- SiO₂(101) (α-cristobalite, 4.9 single silanols/nm²), reaction O-Si(OEt)3* + H2 → O-SiH(OEt)2* + EtOH (co-reactant's ligand exchange; following O-H* + Si(OEt)4 → O-Si(OEt)3* + EtOH; the grafted Si is bonded to one O of the surface), slab area 1.63 nm² per cell: transition-state theory on RPBE//r2SCAN+rVV10 (remark: r2SCAN+rVV10 missed its lab check on barriers) log10 of the rate of crossing the barrier in s⁻¹ (from the gas at 1 Torr, per free site, 100 °C) -27.2, log10 of the rate of crossing the barrier in s⁻¹ (from the gas at 1 Torr, per free site, 200 °C) -20.6, log10 of the rate of crossing the barrier in s⁻¹ (from the gas at 1 Torr, per free site, 300 °C) -16.3, log10 of the rate of crossing the barrier in s⁻¹ (from the gas at 1 Torr, per free site, 400 °C) -13.3